formula, functional, remark, result
the reaction MoOI2* → MoOI* + I* on Mo(111), harmonic transition-state theory on rev-vdW-DF2, this method missed its lab check on barriers; a bond is so stretched that an adsorbate may be little more than its pieces, log10 k_fwd (s⁻¹) at 200 °C 11.1; log10 k_fwd (s⁻¹) at 300 °C 11.4; log10 k_fwd (s⁻¹) at 400 °C 11.5
reaction RuCp(CO)* → Ru(CO)* + (Cp)* on Ru(10-15), harmonic transition-state theory on RPBE//rev-vdW-DF2, -, log10 k_fwd (s⁻¹) at 200 °C 4.5; log10 k_fwd (s⁻¹) at 300 °C 6.0; log10 k_fwd (s⁻¹) at 400 °C 7.1; log10 of the reverse reaction rate per site in s⁻¹ at unit coverages and 300 °C 7.1